compound; system; method; remark; segregation energy from the ninth to the fourth atomic layer (under a dimer row), negative if favourable [eV]
2×1 reconstruction of the clean Si(001) surface; neutral In atom on Si's site, 2.36 nm² surface cell; HSE06-D3(BJ)//r²SCAN+rVV10; "r2SCAN+rVV10 missed its lab check; includes a rearrangement of the surface; its electronic state is in doubt; may include the trapping of the dopant's carrier"; -0.71
2×1 reconstruction of the clean Si(001) surface; neutral Ga atom on Si's site, 2.36 nm² surface cell; r²SCAN+rVV10; "this method missed its lab check; includes a rearrangement of the surface; may include the trapping of the dopant's carrier"; -0.29
clean 2×1 Si(001) with all top-layer sites occupied by germanium; neutral In atom on Si's site, 2.36 nm² surface cell; r²SCAN+rVV10; "this method missed its lab check; includes a rearrangement of the surface; may include the trapping of the dopant's carrier"; -0.45